Computed values

1. NbIr3 (Pm-3m): RPBE + Boltzmann transport with electron-phonon scattering (remark: the same calculation in r2SCAN missed its lab check) resistivity due to electron-phonon scattering at 295 K 8.60 μΩ cm, phonon-limited electron mean free path at 295 K, calculated as ρλ divided by the phonon-limited resistivity 14.5 nm
2. B2 PdAl: PBEsol + Boltzmann transport with electron-phonon scattering (remark: the same calculation in r2SCAN missed its lab check) resistivity due to electron-phonon scattering at 295 K 7.68 μΩ cm, phonon-limited electron mean free path at 295 K, calculated as ρλ divided by the phonon-limited resistivity 10.4 nm
3. tetragonal tungsten disilicide: RPBE + Boltzmann transport with electron-phonon scattering (remark: the same calculation in r2SCAN missed its lab check) ρ$_{ph}$ along the a axis at 295 K 14.4 μΩ cm, phonon-limited electrical resistivity along c at 295 K 9.48 μΩ cm, resistivity due to phonon scattering at T = 295 K (1/σ$_{avg}$, with σ averaged over directions) 12.3 μΩ cm, phonon-limited electron mean free path at 295 K, calculated as ρλ divided by the phonon-limited resistivity 39.6 nm
4. B2 RuGa: RPBE + Boltzmann transport (remark: the same calculation in r2SCAN missed its lab check) resistivity due to electron-phonon scattering at 295 K 13.2 μΩ cm, resistivity due to electron-phonon scattering at 373 K 16.8 μΩ cm, resistivity due to electron-phonon scattering at 673 K 29.7 μΩ cm
5. CuAu-type LiBi: r2SCAN + Boltzmann transport with electron-phonon scattering (remark: this method missed its lab check) ρ$_{ph}$ along the a axis at 295 K 9.63 μΩ cm, phonon-limited electrical resistivity along c at 295 K 24.6 μΩ cm, resistivity due to phonon scattering at T = 295 K (1/σ$_{avg}$, with σ averaged over directions) 12.1 μΩ cm, phonon-limited electron mean free path at 295 K, calculated as ρλ divided by the phonon-limited resistivity 8.11 nm
6. L12 HfIr$_{3}$: r2SCAN+SOC + Boltzmann transport (remark: the same calculation in r2SCAN missed its lab check) resistivity due to electron-phonon scattering at 295 K 13.1 μΩ cm, resistivity due to electron-phonon scattering at 373 K 16.8 μΩ cm, resistivity due to electron-phonon scattering at 673 K 30.7 μΩ cm
7. B2 LiTl: r2SCAN + Boltzmann transport with electron-phonon scattering (remark: this method missed its lab check; the phonons aren't converged) resistivity due to electron-phonon scattering at 295 K 12.0 μΩ cm, phonon-limited electron mean free path at 295 K, calculated as ρλ divided by the phonon-limited resistivity 7.21 nm
8. CrB-type ZrAl: r2SCAN+SOC + Boltzmann transport (remark: the same calculation in r2SCAN missed its lab check) ρ$_{ph}$ along the a axis at 295 K 18.1 μΩ cm, phonon-limited electrical resistivity along b at 295 K 46.4 μΩ cm, phonon-limited electrical resistivity along c at 295 K 39.9 μΩ cm, direction-averaged phonon-limited resistivity at 295 K 29.4 μΩ cm
9. fluorite-type PtIn$_{2}$: RPBE + Boltzmann transport with electron-phonon scattering (remark: the same calculation in r2SCAN missed its lab check) resistivity due to electron-phonon scattering at 295 K 6.98 μΩ cm, phonon-limited electron mean free path at 295 K, calculated as ρλ divided by the phonon-limited resistivity 14.2 nm
10. D019 MoRh$_{3}$ (P6$_{3}$/mmc): RPBE + Boltzmann transport (remark: the same calculation in r2SCAN missed its lab check) ρ$_{ph}$ along the a axis at 295 K 21.1 μΩ cm, phonon-limited electrical resistivity along c at 295 K 21.0 μΩ cm, direction-averaged phonon-limited resistivity at 295 K 21.1 μΩ cm
11. L12 ScRh$_{3}$: r2SCAN + Boltzmann transport with electron-phonon scattering (remark: this method missed its lab check) resistivity due to electron-phonon scattering at 295 K 14.1 μΩ cm, phonon-limited electron mean free path at 295 K, calculated as ρλ divided by the phonon-limited resistivity 5.29 nm
12. δ-tungsten carbide: PBEsol + Boltzmann transport (remark: the same calculation in r2SCAN missed its lab check) ρ$_{ph}$ along the a axis at 295 K 10.7 μΩ cm, phonon-limited electrical resistivity along c at 295 K 10.9 μΩ cm, direction-averaged phonon-limited resistivity at 295 K 10.8 μΩ cm
13. tetragonal YNi$_{2}$Ge$_{2}$ (I4/mmm): r2SCAN+SOC + Boltzmann transport (remark: the same calculation in r2SCAN missed its lab check) ρ$_{ph}$ along the a axis at 295 K 29.3 μΩ cm, phonon-limited electrical resistivity along c at 295 K 15.3 μΩ cm, direction-averaged phonon-limited resistivity at 295 K 22.4 μΩ cm
14. cubic ordered Mg$_{0.5}$Zn$_{0.5}$Ag (Fm$\bar{3}$m): PBEsol + Boltzmann transport (remark: the same calculation in r2SCAN missed its lab check) resistivity due to electron-phonon scattering at 295 K 4.69 μΩ cm, resistivity due to electron-phonon scattering at 373 K 5.99 μΩ cm, resistivity due to electron-phonon scattering at 673 K 10.9 μΩ cm
15. B2 LuCd: r2SCAN + Boltzmann transport with electron-phonon scattering (remark: this method missed its lab check) resistivity due to electron-phonon scattering at 295 K 15.5 μΩ cm, phonon-limited electron mean free path at 295 K, calculated as ρλ divided by the phonon-limited resistivity 7.83 nm
16. tetragonal YRu$_{2}$Si$_{2}$ (I4/mmm): r2SCAN + Boltzmann transport (remark: this method missed its lab check) ρ$_{ph}$ along the a axis at 295 K 18.5 μΩ cm, phonon-limited electrical resistivity along c at 295 K 11.0 μΩ cm, direction-averaged phonon-limited resistivity at 295 K 15.1 μΩ cm
17. cubic Li$_{2}$PdAl (F$\bar{4}$3m): r2SCAN+SOC + Boltzmann transport (remark: the same calculation in r2SCAN missed its lab check) resistivity due to electron-phonon scattering at 295 K 7.55 μΩ cm, resistivity due to electron-phonon scattering at 373 K 9.87 μΩ cm, resistivity due to electron-phonon scattering at 673 K 18.6 μΩ cm
18. BaHg (Pm-3m): r2SCAN + Boltzmann transport with electron-phonon scattering (remark: this method missed its lab check) resistivity due to electron-phonon scattering at 295 K 22.4 μΩ cm, phonon-limited electron mean free path at 295 K, calculated as ρλ divided by the phonon-limited resistivity 6.44 nm
19. SrCd (Pm-3m): PBEsol + Boltzmann transport with electron-phonon scattering (remark: the same calculation in r2SCAN missed its lab check) resistivity due to electron-phonon scattering at 295 K 19.8 μΩ cm, phonon-limited electron mean free path at 295 K, calculated as ρλ divided by the phonon-limited resistivity 7.51 nm
20. MoPt2-type VNi$_{2}$, axes labelled in order of increasing length, a to c: RPBE + Boltzmann transport with electron-phonon scattering (remark: the same calculation in r2SCAN missed its lab check) ρ$_{ph}$ along the a axis at 295 K 11.1 μΩ cm, phonon-limited electrical resistivity along b at 295 K 14.7 μΩ cm, phonon-limited electrical resistivity along c at 295 K 45.8 μΩ cm, resistivity due to phonon scattering at T = 295 K (1/σ$_{avg}$, with σ averaged over directions) 16.7 μΩ cm, phonon-limited electron mean free path at 295 K, calculated as ρλ divided by the phonon-limited resistivity 4.19 nm
21. cubic Li$_{2}$PdGa (F$\bar{4}$3m): RPBE + Boltzmann transport (remark: the same calculation in r2SCAN missed its lab check) resistivity due to electron-phonon scattering at 295 K 9.71 μΩ cm, resistivity due to electron-phonon scattering at 373 K 12.5 μΩ cm, resistivity due to electron-phonon scattering at 673 K 23.1 μΩ cm
22. β-LiPb (Pm$\bar{3}$m): PBEsol + Boltzmann transport with electron-phonon scattering (remark: the same calculation in r2SCAN missed its lab check; the lattice has imaginary phonons at 295 K in one or more functionals; the phonons aren't converged) resistivity due to electron-phonon scattering at 295 K 12.7 μΩ cm, phonon-limited electron mean free path at 295 K, calculated as ρλ divided by the phonon-limited resistivity 6.55 nm
23. cubic Li$_{2}$RhGa (F$\bar{4}$3m): RPBE + Boltzmann transport with electron-phonon scattering (remark: the same calculation in r2SCAN missed its lab check) resistivity due to electron-phonon scattering at 295 K 8.69 μΩ cm, phonon-limited electron mean free path at 295 K, calculated as ρλ divided by the phonon-limited resistivity 11.5 nm
24. B1 zirconium carbide: PBEsol + Boltzmann transport with electron-phonon scattering (remark: the same calculation in r2SCAN missed its lab check) resistivity due to electron-phonon scattering at 295 K 15.7 μΩ cm, phonon-limited electron mean free path at 295 K, calculated as ρλ divided by the phonon-limited resistivity 19.3 nm
25. orthorhombic rhodium germanide (RhGe) (Pnma), b is the shortest and c the longest lattice vector: r2SCAN + Boltzmann transport with electron-phonon scattering (remark: this method missed its lab check) ρ$_{ph}$ along the a axis at 295 K 117 μΩ cm, phonon-limited electrical resistivity along b at 295 K 21.7 μΩ cm, phonon-limited electrical resistivity along c at 295 K 65.9 μΩ cm, resistivity due to phonon scattering at T = 295 K (1/σ$_{avg}$, with σ averaged over directions) 43.0 μΩ cm, phonon-limited electron mean free path at 295 K, calculated as ρλ divided by the phonon-limited resistivity 3.05 nm
26. hexagonal InTaS$_{2}$ (P$\bar{6}$m2): PBEsol + Boltzmann transport with electron-phonon scattering (remark: the same calculation in r2SCAN missed its lab check) ρ$_{ph}$ along the a axis at 295 K 36.7 μΩ cm, phonon-limited electrical resistivity along c at 295 K 41.2 μΩ cm, resistivity due to phonon scattering at T = 295 K (1/σ$_{avg}$, with σ averaged over directions) 38.1 μΩ cm, phonon-limited electron mean free path at 295 K, calculated as ρλ divided by the phonon-limited resistivity 6.47 nm
27. δ-Ni$_{5}$Ga$_{3}$, in the setting with a < b: RPBE + Boltzmann transport (remark: the same calculation in r2SCAN missed its lab check) ρ$_{ph}$ along the a axis at 295 K 14.1 μΩ cm, phonon-limited electrical resistivity along b at 295 K 19.3 μΩ cm, phonon-limited electrical resistivity along c at 295 K 15.7 μΩ cm, direction-averaged phonon-limited resistivity at 295 K 16.1 μΩ cm
28. BaAg2 (P6/mmm): RPBE + Boltzmann transport with electron-phonon scattering (remark: the same calculation in r2SCAN missed its lab check) ρ$_{ph}$ along the a axis at 295 K 12.7 μΩ cm, phonon-limited electrical resistivity along c at 295 K 23.0 μΩ cm, resistivity due to phonon scattering at T = 295 K (1/σ$_{avg}$, with σ averaged over directions) 15.0 μΩ cm, phonon-limited electron mean free path at 295 K, calculated as ρλ divided by the phonon-limited resistivity 15.5 nm
29. D022 VNi$_{3}$: PBEsol + Boltzmann transport (remark: the same calculation in r2SCAN missed its lab check) ρ$_{ph}$ along the a axis at 295 K 13.9 μΩ cm, phonon-limited electrical resistivity along c at 295 K 13.3 μΩ cm, direction-averaged phonon-limited resistivity at 295 K 13.7 μΩ cm
30. niobium tin carbide MAX phase (P6$_{3}$/mmc): PBEsol + Boltzmann transport (remark: the same calculation in r2SCAN missed its lab check) ρ$_{ph}$ along the a axis at 295 K 11.9 μΩ cm, phonon-limited electrical resistivity along c at 295 K 25.2 μΩ cm, direction-averaged phonon-limited resistivity at 295 K 14.4 μΩ cm
31. rock salt yttrium monosulfide: r2SCAN + Boltzmann transport with electron-phonon scattering (remark: this method missed its lab check) resistivity due to electron-phonon scattering at 295 K 23.6 μΩ cm, phonon-limited electron mean free path at 295 K, calculated as ρλ divided by the phonon-limited resistivity 4.23 nm
32. L21 ScPd$_{2}$In: RPBE + Boltzmann transport with electron-phonon scattering (remark: the same calculation in r2SCAN missed its lab check; the lattice has imaginary phonons at 295 K in one or more functionals) resistivity due to electron-phonon scattering at 295 K 17.8 μΩ cm, phonon-limited electron mean free path at 295 K, calculated as ρλ divided by the phonon-limited resistivity 5.76 nm